Computed values

- TaNb2CN2 in Imm2: PET-OMat-S (machine-learned potential) incompressibility 291 GPa
- LiBaPdH$_3$ in P6$_3$/mmc: GGA-PBE incompressibility 39 GPa
- VNbC$_2$ in C2/m: PET-OMAD-S (machine-learned potential) incompressibility 282 GPa
- SnGe4C in P3m1: GGA-PBE incompressibility 62 GPa